Relaxed structures from a DFT study of Ni(CH2CHCH2)Cp adsorbed on Ni/Si-terminated NiSi(111) precovered with 1.7 CH2CHCH2 per nm²

They can include metastable forms and reference structures, such as a clean host or a free molecule. Learned potentials proposed many of the starting structures, and made any amorphous part.

A slab (C14H20Ni43Si48), relaxed in rev-vdW-DF2 with the first 51 atoms held:
125
Lattice="12.2077 0 0 -3.6401 9.4845 0 0 0 27.5" pbc="T T F"
Si 10.925 0.632 6
Si 5.643 3.794 6
Si 0.36 6.955 6
Ni 10.224 2.833 6.214
Ni 4.942 5.995 6.214
Ni -0.341 9.156 6.214
Si 5.426 0.475 6.349
Si 0.144 3.637 6.349
Si 7.069 6.798 6.349
Si 1.746 1.488 6.425
Si 8.671 4.65 6.425
Si 3.389 7.811 6.425
Ni 3.874 2.291 6.56
Ni -1.409 5.453 6.56
Ni 5.516 8.614 6.56
Si 8.455 1.331 6.774
Si 3.172 4.492 6.774
Si -2.11 7.654 6.774
Ni 6.365 2.25 7.511
Ni 1.083 5.412 7.511
Ni 8.008 8.573 7.511
Ni -0.119 1.743 7.78
Ni 6.806 4.905 7.78
Ni 1.523 8.066 7.78
Si 9.998 2.662 8.517
Si 4.716 5.824 8.517
Si -0.567 8.985 8.517
Ni 2.372 1.702 8.731
Ni 9.297 4.863 8.731
Ni 4.015 8.025 8.731
Si 6.102 0.357 8.942
Si 4.499 2.505 8.866
Si 0.82 3.518 8.942
Si -0.783 5.667 8.866
Si 7.745 6.68 8.942
Si 6.142 8.828 8.866
Ni 8.229 1.16 9.077
Ni 2.947 4.321 9.077
Ni -2.336 7.483 9.077
Si 0.603 0.2 9.291
Si 7.528 3.361 9.291
Si 2.246 6.522 9.291
Ni 10.721 1.119 10.028
Ni 5.438 4.28 10.028
Ni 0.156 7.441 10.028
Ni 4.236 0.612 10.296
Ni -1.046 3.773 10.296
Ni 5.879 6.934 10.296
Si 2.147 1.531 11.033
Si 9.072 4.692 11.033
Si 3.789 7.854 11.033
Ni 8.364 6.893 11.221
Ni 6.719 0.571 11.28
Ni 1.416 3.745 11.299
Si 8.87 1.357 11.408
Si 3.563 4.514 11.392
Si -1.716 7.667 11.421
Si 5.186 2.388 11.471
Si -0.104 5.552 11.454
Si 6.849 8.7 11.452
Ni 0.404 0.014 11.587
Ni 7.32 3.175 11.608
Ni 2.053 6.372 11.632
Si -0.339 2.226 11.754
Si 6.629 5.391 11.772
Si 1.332 8.568 11.756
Ni 4.506 6.277 12.543
Ni 9.739 3.144 12.601
Ni -0.834 9.417 12.594
Ni 4.949 8.917 12.745
Ni 3.261 2.585 12.79
Ni -1.998 5.793 12.838
Si 8.169 6.668 13.597
Si 1.197 3.36 13.667
Ni 0.535 5.612 13.673
Ni 7.426 8.877 13.687
Si 6.626 0.305 13.781
Ni 5.725 2.482 13.758
Ni -0.615 1.923 13.91
Si 4.232 4.315 13.934
Ni 6.408 5.03 13.944
Ni 1.146 8.198 13.902
Si 0.979 0.369 14.022
Si 9.472 1.143 14.002
Si 7.899 3.16 13.966
Si 2.716 6.193 14.134
Si -0.948 7.402 14.083
Si 4.028 0.975 14.237
Si 5.78 7.311 14.219
Si -1.215 4.183 14.285
C 2.657 8.635 15.409
C 3.35 7.292 15.637
H 1.549 8.465 15.658
C 1.823 0.048 15.759
C -1.589 8.014 15.803
C 3.107 0.869 15.927
Ni 7.106 3.655 15.933
C 4.859 7.381 15.894
C 10.38 4.163 16.11
H 8.746 5.648 16.082
H -2.528 7.5 16.056
H 2.873 1.909 16.211
H 2.897 9.403 16.175
H 5.48 1.981 16.392
C 8.992 4.641 16.435
H 5.114 8.329 16.404
H 1.085 0.35 16.524
H 10.541 3.149 16.515
H 5.202 6.555 16.536
H 2.865 6.812 16.513
H 4.349 4.421 16.614
H -1.115 4.826 16.642
H -0.839 7.74 16.57
H 3.738 0.456 16.734
C 5.718 2.705 17.174
C 4.956 3.923 17.37
C 8.265 4.127 17.508
H 8.656 3.261 18.046
H 7.54 4.738 18.054
C 6.18 2.3 18.483
H 6.769 1.408 18.692
C 5.029 4.264 18.718
H 4.58 5.143 19.18
C 5.781 3.256 19.403
H 6.012 3.258 20.467

A slab (C14H20Ni43Si48, net moment 1 μB), relaxed in rev-vdW-DF2 with the first 51 atoms held:
125
Lattice="12.2077 0 0 -3.6401 9.4845 0 0 0 27.5" pbc="T T F"
Si 10.925 0.632 6
Si 5.643 3.794 6
Si 0.36 6.955 6
Ni 10.224 2.833 6.214
Ni 4.942 5.995 6.214
Ni -0.341 9.156 6.214
Si 5.426 0.475 6.349
Si 0.144 3.637 6.349
Si 7.069 6.798 6.349
Si 1.746 1.488 6.425
Si 8.671 4.65 6.425
Si 3.389 7.811 6.425
Ni 3.874 2.291 6.56
Ni -1.409 5.453 6.56
Ni 5.516 8.614 6.56
Si 8.455 1.331 6.774
Si 3.172 4.492 6.774
Si -2.11 7.654 6.774
Ni 6.365 2.25 7.511
Ni 1.083 5.412 7.511
Ni 8.008 8.573 7.511
Ni -0.119 1.743 7.78
Ni 6.806 4.905 7.78
Ni 1.523 8.066 7.78
Si 9.998 2.662 8.517
Si 4.716 5.824 8.517
Si -0.567 8.985 8.517
Ni 2.372 1.702 8.731
Ni 9.297 4.863 8.731
Ni 4.015 8.025 8.731
Si 6.102 0.357 8.942
Si 4.499 2.505 8.866
Si 0.82 3.518 8.942
Si -0.783 5.667 8.866
Si 7.745 6.68 8.942
Si 6.142 8.828 8.866
Ni 8.229 1.16 9.077
Ni 2.947 4.321 9.077
Ni -2.336 7.483 9.077
Si 0.603 0.2 9.291
Si 7.528 3.361 9.291
Si 2.246 6.522 9.291
Ni 10.721 1.119 10.028
Ni 5.438 4.28 10.028
Ni 0.156 7.441 10.028
Ni 4.236 0.612 10.296
Ni -1.046 3.773 10.296
Ni 5.879 6.934 10.296
Si 2.147 1.531 11.033
Si 9.072 4.692 11.033
Si 3.789 7.854 11.033
Ni 1.441 3.742 11.234
Ni 6.705 0.576 11.274
Ni 8.371 6.908 11.268
Si 8.848 1.328 11.439
Si 5.189 2.384 11.449
Si 3.57 4.502 11.426
Si -1.685 7.676 11.434
Si 6.812 8.709 11.434
Si -0.085 5.537 11.488
Ni 0.4 0.007 11.583
Ni 7.348 3.177 11.57
Ni 2.045 6.341 11.594
Si -0.268 2.234 11.729
Si 6.635 5.397 11.712
Si 1.317 8.555 11.756
Ni 9.778 3.078 12.582
Ni 4.445 6.255 12.591
Ni -0.794 9.472 12.615
Ni 3.317 2.618 12.821
Ni -1.989 5.727 12.828
Ni 4.922 8.913 12.831
Ni 5.884 2.509 13.637
Si 1.284 3.444 13.644
Si 8.162 6.52 13.646
Ni 7.4 8.737 13.64
Si 6.517 0.227 13.658
Ni 0.515 5.68 13.718
Ni 6.388 5.043 13.839
Ni -0.418 1.791 13.86
Ni 1.059 8.252 13.912
Si 9.631 1.074 14.049
Si 7.996 3.542 14.023
Si 2.65 6.709 14.033
Si -1.068 7.487 13.983
Si -2.699 9.455 13.962
Si 4.319 4.223 14.096
Si -1.095 4.056 14.242
Si 4.188 1.054 14.3
Si 5.733 7.255 14.259
C 9.015 1.67 15.783
C 8.854 3.2 15.757
C 3.688 4.836 15.82
C 3.506 6.362 15.772
C 10.18 3.96 15.925
C 4.817 7.147 15.948
H 8.053 1.187 16.02
C 3.686 1.181 16.149
H 2.693 1.663 16.142
H 2.737 4.341 16.069
H 9.992 5.007 16.224
H 0.152 8.441 16.247
H 4.604 8.184 16.26
H 9.753 1.349 16.542
H 8.136 3.528 16.532
H 2.774 6.689 16.534
H 4.376 1.892 16.637
H 4.435 4.544 16.583
H 8.316 8.006 16.615
H 10.805 3.497 16.71
H 5.454 6.692 16.728
H 0.127 1.181 16.816
C 0.047 9.338 16.884
C 8.646 8.536 17.506
C 0.266 0.455 17.617
Ni -1.531 8.948 17.998
C 0.413 9.183 18.24
H 0.824 8.229 18.589
C 8.973 7.95 18.777
H 4.316 0.568 18.851
C 0.715 0.738 18.949
H 8.95 6.888 19.009
H 0.968 1.722 19.339
C -2.855 8.99 19.67
H -2.552 8.869 20.706

A slab (C14H20Ni43Si48, net moment 1 μB), relaxed in rev-vdW-DF2 with the first 51 atoms held:
125
Lattice="12.2077 0 0 -3.6401 9.4845 0 0 0 27.5" pbc="T T F"
Si 10.925 0.632 6
Si 5.643 3.794 6
Si 0.36 6.955 6
Ni 10.224 2.833 6.214
Ni 4.942 5.995 6.214
Ni -0.341 9.156 6.214
Si 5.426 0.475 6.349
Si 0.144 3.637 6.349
Si 7.069 6.798 6.349
Si 1.746 1.488 6.425
Si 8.671 4.65 6.425
Si 3.389 7.811 6.425
Ni 3.874 2.291 6.56
Ni -1.409 5.453 6.56
Ni 5.516 8.614 6.56
Si 8.455 1.331 6.774
Si 3.172 4.492 6.774
Si -2.11 7.654 6.774
Ni 6.365 2.25 7.511
Ni 1.083 5.412 7.511
Ni 8.008 8.573 7.511
Ni -0.119 1.743 7.78
Ni 6.806 4.905 7.78
Ni 1.523 8.066 7.78
Si 9.998 2.662 8.517
Si 4.716 5.824 8.517
Si -0.567 8.985 8.517
Ni 2.372 1.702 8.731
Ni 9.297 4.863 8.731
Ni 4.015 8.025 8.731
Si 6.102 0.357 8.942
Si 4.499 2.505 8.866
Si 0.82 3.518 8.942
Si -0.783 5.667 8.866
Si 7.745 6.68 8.942
Si 6.142 8.828 8.866
Ni 8.229 1.16 9.077
Ni 2.947 4.321 9.077
Ni -2.336 7.483 9.077
Si 0.603 0.2 9.291
Si 7.528 3.361 9.291
Si 2.246 6.522 9.291
Ni 10.721 1.119 10.028
Ni 5.438 4.28 10.028
Ni 0.156 7.441 10.028
Ni 4.236 0.612 10.296
Ni -1.046 3.773 10.296
Ni 5.879 6.934 10.296
Si 2.147 1.531 11.033
Si 9.072 4.692 11.033
Si 3.789 7.854 11.033
Ni 1.441 3.742 11.234
Ni 6.705 0.576 11.275
Ni 8.371 6.908 11.268
Si 8.848 1.328 11.439
Si 5.189 2.384 11.448
Si 3.57 4.502 11.426
Si -1.685 7.677 11.433
Si 6.812 8.709 11.434
Si -0.085 5.537 11.488
Ni 0.4 0.007 11.583
Ni 7.348 3.177 11.57
Ni 2.045 6.341 11.594
Si -0.268 2.234 11.729
Si 6.635 5.397 11.712
Si 1.317 8.555 11.757
Ni 9.778 3.077 12.581
Ni 4.445 6.255 12.591
Ni -0.795 9.472 12.616
Ni 3.318 2.618 12.82
Ni -1.988 5.726 12.828
Ni 4.922 8.912 12.831
Ni 5.884 2.509 13.636
Si 1.284 3.443 13.644
Si 8.163 6.52 13.647
Ni 7.4 8.737 13.64
Si 6.517 0.227 13.658
Ni 0.515 5.679 13.718
Ni 6.388 5.043 13.839
Ni -0.418 1.79 13.86
Ni 1.059 8.252 13.912
Si 9.632 1.073 14.049
Si 7.996 3.541 14.023
Si 2.65 6.709 14.033
Si -1.067 7.486 13.981
Si -2.699 9.453 13.965
Si 4.319 4.223 14.096
Si -1.095 4.055 14.242
Si 4.189 1.053 14.301
Si 5.733 7.254 14.259
C 9.015 1.67 15.783
C 8.853 3.199 15.756
C 3.688 4.836 15.82
C 3.506 6.362 15.772
C 10.18 3.96 15.925
C 4.817 7.147 15.948
H 8.053 1.187 16.018
H 2.714 1.709 16.142
H 2.736 4.341 16.069
C 3.69 1.192 16.15
H 9.991 5.006 16.223
H 4.604 8.184 16.261
H 0.075 8.45 16.253
H 9.752 1.349 16.542
H 8.136 3.528 16.531
H 2.774 6.689 16.534
H 4.403 1.88 16.637
H 4.434 4.543 16.582
H 8.221 8.158 16.637
H 10.804 3.497 16.71
H 5.454 6.691 16.728
H 0.147 1.318 16.781
C 0.003 9.352 16.887
C 8.572 8.693 17.518
C 0.252 0.605 17.599
Ni -1.591 9.029 18.002
C 0.361 9.188 18.245
H 0.736 8.22 18.597
C 8.872 8.121 18.801
H 4.296 0.564 18.853
C 0.713 0.897 18.925
H 8.803 7.066 19.056
H 1.009 1.877 19.294
C -2.911 9.163 19.672
H -2.613 9.051 20.711

A slab (C14H20Ni43Si48), relaxed in rev-vdW-DF2 with the first 51 atoms held:
125
Lattice="12.2077 0 0 -3.6401 9.4845 0 0 0 27.5" pbc="T T F"
Si 10.925 0.632 6
Si 5.643 3.794 6
Si 0.36 6.955 6
Ni 10.224 2.833 6.214
Ni 4.942 5.995 6.214
Ni -0.341 9.156 6.214
Si 5.426 0.475 6.349
Si 0.144 3.637 6.349
Si 7.069 6.798 6.349
Si 1.746 1.488 6.425
Si 8.671 4.65 6.425
Si 3.389 7.811 6.425
Ni 3.874 2.291 6.56
Ni -1.409 5.453 6.56
Ni 5.516 8.614 6.56
Si 8.455 1.331 6.774
Si 3.172 4.492 6.774
Si -2.11 7.654 6.774
Ni 6.365 2.25 7.511
Ni 1.083 5.412 7.511
Ni 8.008 8.573 7.511
Ni -0.119 1.743 7.78
Ni 6.806 4.905 7.78
Ni 1.523 8.066 7.78
Si 9.998 2.662 8.517
Si 4.716 5.824 8.517
Si -0.567 8.985 8.517
Ni 2.372 1.702 8.731
Ni 9.297 4.863 8.731
Ni 4.015 8.025 8.731
Si 6.102 0.357 8.942
Si 4.499 2.505 8.866
Si 0.82 3.518 8.942
Si -0.783 5.667 8.866
Si 7.745 6.68 8.942
Si 6.142 8.828 8.866
Ni 8.229 1.16 9.077
Ni 2.947 4.321 9.077
Ni -2.336 7.483 9.077
Si 0.603 0.2 9.291
Si 7.528 3.361 9.291
Si 2.246 6.522 9.291
Ni 10.721 1.119 10.028
Ni 5.438 4.28 10.028
Ni 0.156 7.441 10.028
Ni 4.236 0.612 10.296
Ni -1.046 3.773 10.296
Ni 5.879 6.934 10.296
Si 2.147 1.531 11.033
Si 9.072 4.692 11.033
Si 3.789 7.854 11.033
Ni 6.724 0.581 11.228
Ni 8.362 6.888 11.243
Ni 1.449 3.743 11.268
Si 8.852 1.334 11.428
Si 3.599 4.508 11.431
Si -0.11 5.545 11.424
Si -1.714 7.659 11.43
Si 5.2 2.375 11.493
Si 6.831 8.695 11.478
Ni 0.417 0.015 11.577
Ni 7.329 3.18 11.597
Ni 2.04 6.325 11.576
Si -0.29 2.235 11.712
Si 1.378 8.557 11.724
Si 6.595 5.396 11.772
Ni 9.728 3.092 12.592
Ni 4.486 6.309 12.566
Ni -0.784 9.404 12.582
Ni 3.3 2.58 12.833
Ni -1.983 5.747 12.822
Ni 4.957 8.939 12.861
Si 6.564 0.317 13.633
Ni 0.474 5.569 13.631
Si 8.212 6.555 13.628
Ni 5.795 2.55 13.727
Si 1.24 3.352 13.65
Ni 7.531 8.837 13.689
Ni -0.53 1.872 13.84
Ni 6.336 5.125 13.949
Si 2.58 6.259 13.944
Ni 1.249 8.113 13.856
Si 1.084 0.376 14.04
Si 7.931 3.579 14.031
Si 4.219 4.349 14.023
Si -0.915 7.406 14.027
Si 9.595 1.089 14.101
Si 4.195 0.904 14.231
Si 5.896 7.334 14.23
Si -1.18 4.083 14.253
C 1.964 0.031 15.765
C 8.944 1.704 15.814
C 8.787 3.23 15.768
C -1.493 7.99 15.778
C 3.286 0.799 15.924
C 10.113 3.99 15.943
H 7.977 1.227 16.034
H -2.435 7.487 16.046
H 3.634 8.165 16.116
H 3.095 1.843 16.227
H 9.922 5.03 16.261
H 7.57 8.75 16.434
H 8.06 3.564 16.53
H 7.636 6.165 16.48
H -0.723 7.679 16.509
H 1.255 0.344 16.554
H 9.667 1.393 16.589
H 3.924 0.334 16.697
H 10.745 3.517 16.716
H 3.97 5.57 16.831
C 3.927 7.797 17.098
C 4.085 6.436 17.48
C 7.424 8.682 17.52
C 7.487 6.265 17.559
Ni 5.872 7.436 17.768
H 11.057 0.149 18.057
H 7.526 5.332 18.126
C 7.751 7.493 18.223
H 7.84 0.199 18.29
C 4.207 8.596 18.259
C 4.396 6.401 18.89
H 7.972 7.516 19.294
C 4.426 7.729 19.375
H 4.579 5.5 19.471
H 4.651 8.041 20.392

A slab (C14H20Ni43Si48), relaxed in rev-vdW-DF2 with the first 51 atoms held:
125
Lattice="12.2077 0 0 -3.6401 9.4845 0 0 0 27.5" pbc="T T F"
Si 10.925 0.632 6
Si 5.643 3.794 6
Si 0.36 6.955 6
Ni 10.224 2.833 6.214
Ni 4.942 5.995 6.214
Ni -0.341 9.156 6.214
Si 5.426 0.475 6.349
Si 0.144 3.637 6.349
Si 7.069 6.798 6.349
Si 1.746 1.488 6.425
Si 8.671 4.65 6.425
Si 3.389 7.811 6.425
Ni 3.874 2.291 6.56
Ni -1.409 5.453 6.56
Ni 5.516 8.614 6.56
Si 8.455 1.331 6.774
Si 3.172 4.492 6.774
Si -2.11 7.654 6.774
Ni 6.365 2.25 7.511
Ni 1.083 5.412 7.511
Ni 8.008 8.573 7.511
Ni -0.119 1.743 7.78
Ni 6.806 4.905 7.78
Ni 1.523 8.066 7.78
Si 9.998 2.662 8.517
Si 4.716 5.824 8.517
Si -0.567 8.985 8.517
Ni 2.372 1.702 8.731
Ni 9.297 4.863 8.731
Ni 4.015 8.025 8.731
Si 6.102 0.357 8.942
Si 4.499 2.505 8.866
Si 0.82 3.518 8.942
Si -0.783 5.667 8.866
Si 7.745 6.68 8.942
Si 6.142 8.828 8.866
Ni 8.229 1.16 9.077
Ni 2.947 4.321 9.077
Ni -2.336 7.483 9.077
Si 0.603 0.2 9.291
Si 7.528 3.361 9.291
Si 2.246 6.522 9.291
Ni 10.721 1.119 10.028
Ni 5.438 4.28 10.028
Ni 0.156 7.441 10.028
Ni 4.236 0.612 10.296
Ni -1.046 3.773 10.296
Ni 5.879 6.934 10.296
Si 2.147 1.531 11.033
Si 9.072 4.692 11.033
Si 3.789 7.854 11.033
Ni 8.364 6.893 11.222
Ni 6.72 0.571 11.28
Ni 1.416 3.745 11.299
Si 8.871 1.356 11.408
Si 3.564 4.513 11.393
Si -1.716 7.666 11.421
Si 5.186 2.387 11.471
Si -0.103 5.552 11.454
Si 6.849 8.7 11.451
Ni 0.405 0.014 11.587
Ni 7.32 3.175 11.608
Ni 2.054 6.371 11.632
Si -0.338 2.225 11.753
Si 6.629 5.391 11.772
Si 1.333 8.568 11.756
Ni 4.506 6.276 12.543
Ni 9.741 3.143 12.599
Ni -0.834 9.416 12.594
Ni 4.95 8.916 12.746
Ni 3.262 2.583 12.79
Ni -1.997 5.792 12.837
Si 8.17 6.666 13.597
Si 1.199 3.359 13.667
Ni 0.536 5.611 13.672
Ni 7.427 8.875 13.687
Si 6.628 0.302 13.781
Ni 5.726 2.48 13.757
Ni -0.613 1.922 13.91
Si 4.233 4.313 13.936
Ni 6.41 5.027 13.944
Ni 1.147 8.195 13.901
Si 0.979 0.367 14.022
Si 9.473 1.141 14.002
Si 7.902 3.159 13.963
Si 2.717 6.189 14.135
Si -0.947 7.4 14.082
Si 4.028 0.973 14.236
Si 5.781 7.309 14.22
Si -1.213 4.182 14.283
C 2.659 8.631 15.409
C 3.35 7.287 15.637
H 1.552 8.463 15.659
C 1.824 0.046 15.758
C -1.587 8.012 15.802
C 3.108 0.866 15.927
Ni 7.111 3.649 15.932
C 4.86 7.374 15.895
C 10.384 4.163 16.109
H 8.747 5.646 16.082
H -2.526 7.497 16.055
H 2.874 1.906 16.211
H 2.9 9.4 16.175
H 5.488 1.969 16.38
C 8.995 4.639 16.434
H 5.115 8.32 16.409
H 1.085 0.347 16.524
H 10.547 3.15 16.515
H 5.202 6.546 16.534
H 2.864 6.809 16.513
H 4.357 4.405 16.643
H -1.111 4.827 16.64
H -0.838 7.737 16.569
H 3.739 0.453 16.734
C 5.732 2.684 17.169
C 4.97 3.898 17.388
C 8.271 4.122 17.508
H 8.664 3.257 18.044
H 7.543 4.729 18.055
C 6.206 2.261 18.468
H 6.798 1.367 18.659
C 5.053 4.219 18.74
H 4.607 5.09 19.219
C 5.813 3.203 19.405
H 6.053 3.189 20.467

A slab (C14H20Ni43Si48), relaxed in rev-vdW-DF2 with the first 51 atoms held:
125
Lattice="12.2077 0 0 -3.6401 9.4845 0 0 0 27.5" pbc="T T F"
Si 10.925 0.632 6
Si 5.643 3.794 6
Si 0.36 6.955 6
Ni 10.224 2.833 6.214
Ni 4.942 5.995 6.214
Ni -0.341 9.156 6.214
Si 5.426 0.475 6.349
Si 0.144 3.637 6.349
Si 7.069 6.798 6.349
Si 1.746 1.488 6.425
Si 8.671 4.65 6.425
Si 3.389 7.811 6.425
Ni 3.874 2.291 6.56
Ni -1.409 5.453 6.56
Ni 5.516 8.614 6.56
Si 8.455 1.331 6.774
Si 3.172 4.492 6.774
Si -2.11 7.654 6.774
Ni 6.365 2.25 7.511
Ni 1.083 5.412 7.511
Ni 8.008 8.573 7.511
Ni -0.119 1.743 7.78
Ni 6.806 4.905 7.78
Ni 1.523 8.066 7.78
Si 9.998 2.662 8.517
Si 4.716 5.824 8.517
Si -0.567 8.985 8.517
Ni 2.372 1.702 8.731
Ni 9.297 4.863 8.731
Ni 4.015 8.025 8.731
Si 6.102 0.357 8.942
Si 4.499 2.505 8.866
Si 0.82 3.518 8.942
Si -0.783 5.667 8.866
Si 7.745 6.68 8.942
Si 6.142 8.828 8.866
Ni 8.229 1.16 9.077
Ni 2.947 4.321 9.077
Ni -2.336 7.483 9.077
Si 0.603 0.2 9.291
Si 7.528 3.361 9.291
Si 2.246 6.522 9.291
Ni 10.721 1.119 10.028
Ni 5.438 4.28 10.028
Ni 0.156 7.441 10.028
Ni 4.236 0.612 10.296
Ni -1.046 3.773 10.296
Ni 5.879 6.934 10.296
Si 2.147 1.531 11.033
Si 9.072 4.692 11.033
Si 3.789 7.854 11.033
Ni 6.723 0.582 11.228
Ni 8.364 6.885 11.236
Ni 1.448 3.743 11.269
Si 8.851 1.337 11.425
Si 3.598 4.503 11.431
Si -0.109 5.545 11.425
Si -1.713 7.658 11.428
Si 5.199 2.375 11.497
Si 6.833 8.694 11.478
Ni 0.418 0.014 11.574
Ni 7.328 3.18 11.596
Ni 2.04 6.325 11.576
Si -0.291 2.235 11.712
Si 1.378 8.558 11.723
Si 6.596 5.394 11.774
Ni 9.724 3.094 12.596
Ni 4.484 6.305 12.558
Ni -0.787 9.404 12.581
Ni 3.298 2.582 12.839
Ni -1.981 5.749 12.819
Ni 4.954 8.943 12.854
Si 6.56 0.316 13.635
Ni 0.475 5.575 13.636
Si 8.22 6.552 13.628
Ni 5.79 2.547 13.733
Si 1.239 3.36 13.653
Ni 7.529 8.842 13.689
Ni -0.532 1.88 13.841
Ni 1.242 8.111 13.852
Si 1.083 0.387 14.035
Si 7.926 3.561 14.046
Si 4.217 4.353 14.034
Ni 6.34 5.119 13.954
Si 2.585 6.261 13.953
Si -0.922 7.407 14.034
Si 9.594 1.091 14.098
Si 4.19 0.899 14.232
Si 5.911 7.322 14.181
Si -1.184 4.09 14.256
C 1.949 0.036 15.764
C 8.972 1.694 15.825
C 8.793 3.219 15.781
C -1.538 7.991 15.777
C 3.286 0.778 15.926
C 10.109 3.999 15.946
H 3.895 8.332 15.914
H -2.501 7.509 16.01
H 8.023 1.198 16.078
H 3.117 1.817 16.26
H 9.902 5.038 16.252
H 1.242 0.365 16.548
H 8.065 3.55 16.545
H -0.802 7.663 16.534
H 9.724 1.392 16.578
H 3.927 0.281 16.675
H 10.746 3.543 16.725
H 1.611 7.266 16.858
C 3.743 7.928 16.913
C 2.538 7.388 17.416
H 5.792 1.837 17.686
H 5.707 8.326 17.93
C 4.688 7.948 17.992
H 8.175 1.828 18.56
Ni 3.052 9.062 18.618
C 6.043 1.391 18.655
C 2.752 7.017 18.798
H 4.133 0.377 18.949
C 7.375 1.376 19.149
C 4.096 7.319 19.138
C 5.126 0.565 19.362
H 2.011 6.563 19.45
H 4.577 7.146 20.097
H 7.557 1.325 20.227
H 5.202 0.477 20.451

A slab (C14H20Ni43Si48), relaxed in rev-vdW-DF2 with the first 51 atoms held:
125
Lattice="12.2077 0 0 -3.6401 9.4845 0 0 0 27.5" pbc="T T F"
Si 10.925 0.632 6
Si 5.643 3.794 6
Si 0.36 6.955 6
Ni 10.224 2.833 6.214
Ni 4.942 5.995 6.214
Ni -0.341 9.156 6.214
Si 5.426 0.475 6.349
Si 0.144 3.637 6.349
Si 7.069 6.798 6.349
Si 1.746 1.488 6.425
Si 8.671 4.65 6.425
Si 3.389 7.811 6.425
Ni 3.874 2.291 6.56
Ni -1.409 5.453 6.56
Ni 5.516 8.614 6.56
Si 8.455 1.331 6.774
Si 3.172 4.492 6.774
Si -2.11 7.654 6.774
Ni 6.365 2.25 7.511
Ni 1.083 5.412 7.511
Ni 8.008 8.573 7.511
Ni -0.119 1.743 7.78
Ni 6.806 4.905 7.78
Ni 1.523 8.066 7.78
Si 9.998 2.662 8.517
Si 4.716 5.824 8.517
Si -0.567 8.985 8.517
Ni 2.372 1.702 8.731
Ni 9.297 4.863 8.731
Ni 4.015 8.025 8.731
Si 6.102 0.357 8.942
Si 4.499 2.505 8.866
Si 0.82 3.518 8.942
Si -0.783 5.667 8.866
Si 7.745 6.68 8.942
Si 6.142 8.828 8.866
Ni 8.229 1.16 9.077
Ni 2.947 4.321 9.077
Ni -2.336 7.483 9.077
Si 0.603 0.2 9.291
Si 7.528 3.361 9.291
Si 2.246 6.522 9.291
Ni 10.721 1.119 10.028
Ni 5.438 4.28 10.028
Ni 0.156 7.441 10.028
Ni 4.236 0.612 10.296
Ni -1.046 3.773 10.296
Ni 5.879 6.934 10.296
Si 2.147 1.531 11.033
Si 9.072 4.692 11.033
Si 3.789 7.854 11.033
Ni 6.716 0.585 11.25
Ni 1.419 3.719 11.269
Ni 8.309 6.904 11.305
Si 8.869 1.354 11.414
Si 5.15 2.391 11.429
Si 3.581 4.504 11.431
Si -0.111 5.553 11.408
Si -1.713 7.689 11.428
Si 6.807 8.717 11.438
Ni 7.323 3.144 11.523
Ni 2.031 6.315 11.537
Ni -3.239 9.473 11.501
Si 1.356 8.543 11.746
Si 6.594 5.35 11.808
Si -0.338 2.209 11.9
Ni 4.465 6.269 12.627
Ni 9.757 3.091 12.72
Ni -2.009 5.799 12.701
Ni -0.792 9.452 12.667
Ni 3.284 2.646 12.841
Ni 4.954 8.949 12.85
Si 6.543 0.262 13.642
Ni 5.789 2.502 13.582
Ni 0.442 5.679 13.629
Ni 7.511 8.819 13.592
Si 0.92 0.457 13.69
Si 1.27 3.516 13.662
Si 7.815 3.466 13.798
Si 2.533 6.435 13.833
Ni 1.147 8.209 13.91
Ni 6.314 5.069 14.017
Si 8.339 6.421 14.037
Si 9.485 1.153 14.079
Si 5.984 7.286 14.102
Si -1.004 7.464 14.06
Si 4.184 1.018 14.275
Ni -0.533 2.096 14.263
Si 4.182 4.234 14.3
Si -1.335 4.386 14.353
C 9.258 6.336 15.782
C -1.911 7.461 15.772
C 9.433 1.206 16.017
C 9.96 4.977 15.969
H 3.963 6.978 16.015
H -2.378 8.44 15.957
C 3.667 1.14 16.114
H 2.563 1.194 16.109
H 6.159 2.517 16.064
H 11.349 0.153 16.166
C 10.917 1.159 16.181
H 9.223 4.205 16.247
H 8.93 0.316 16.422
H 8.971 2.118 16.418
C -0.437 2.226 16.421
H 3.909 0.155 16.564
Ni 4.205 4.216 16.619
H 1.687 5.604 16.575
H 8.51 6.48 16.588
H -1.141 7.307 16.552
H 0.61 2.034 16.666
H -0.832 3.181 16.761
H -1.531 5.059 16.809
C 3.838 6.251 16.818
C 5.535 2.738 16.933
C 4.241 2.198 17.021
C 2.619 5.54 17.133
H 6.076 3.034 17.836
C 4.816 5.924 17.799
H 5.836 6.299 17.833
H 3.784 2.182 18.018
C 2.866 4.776 18.294
C 4.22 4.996 18.695
H 2.162 4.099 18.774
H 4.721 4.505 19.527
